{"formula": "orthorhombic ordered CdS0.875Se0.125", "sg": "Pmm2, no. 25", "case": "S_Cd× defect (site 5 of 6), 32-atom simulation cell, with respect to the elemental phases", "xc": "hybrid DFT (HSE06)", "remark": "doubtful: it includes the strain energy of another functional's geometry", "ΔEf [eV]": 3.63}
{"formula": "trigonal Zr5TiN6", "sg": "P-3m1, no. 164", "case": "Ti_Zr× defect (site 1 of 3), 36-atom host supercell", "xc": "DFT (r2SCAN)", "electronic density of states near the Fermi level (within about 0.4 eV) [states/eV per atom]": 0.351}
{"formula": "monoclinic Pb3CdSn2Te6", "sg": "Pm, no. 6", "case": "V_Sn× defect (site 2 of 2), 24-atom host supercell", "xc": "TM", "electronic density of states near the Fermi level (within about 0.4 eV) [states/eV per atom]": 0.260}
{"formula": "rhombohedral Y4AuCu2Zn", "sg": "R-3m, no. 166", "case": "Cd_Au defect, 1/4 substitution", "xc": "optB88-vdW", "remark": "doubtful: it includes the strain energy of another functional's geometry", "substitution energy E_sub [eV]": 1.47}
{"formula": "monoclinic Hf2ZrVSe8", "sg": "P2/m, no. 10", "case": "Vac_Hf× defect (site 1 of 2), 24-atom simulation cell, with respect to the elemental phases", "xc": "r2SCAN+D3(BJ)", "remark": "doubtful", "ΔEf [eV]": 7.02}
{"formula": "rhombohedral ordered In0.4Al0.6N", "sg": "R3m, no. 160", "case": "V_N× defect (site 4 of 5), 40-atom host supercell", "xc": "HISS", "remark": "doubtful", "computed largest spacing between adjacent energy levels near the Fermi level [eV]": 2.237, "total spin moment per cell [μB]": 1}
{"formula": "MgAl2Se2S2", "sg": "C2", "xc": "PET-OMat-S+D3(BJ) (machine-learned potential)", "incompressibility [GPa]": 44}
{"formula": "tetragonal MnCoS2", "sg": "P-4m2, no. 115", "xc": "DFT (LDA)", "remark": "doubtful: it includes the strain energy of another functional's geometry", "formation enthalpy [eV/atom]": -0.71}